{"compound": "Hf2Al", "space_group": "Amm2", "method": "r2SCAN+D3(BJ)", "average volume per atom [Å3/atom]": 20}
{"compound": "Sn2GeSi2", "space_group": "R-3m", "system": "+0.8% biaxial strain in the (0001) plane", "method": "r2SCAN+SOC", "average volume per atom [Å3/atom]": 27}
{"compound": "Na2AlGaTe4", "space_group": "I-42m", "method": "WC", "average volume per atom [Å3/atom]": 28}
{"compound": "NbTi2Se6", "space_group": "R-3", "method": "r2SCAN+D3(BJ)-ATM", "average volume per atom [Å3/atom]": 22}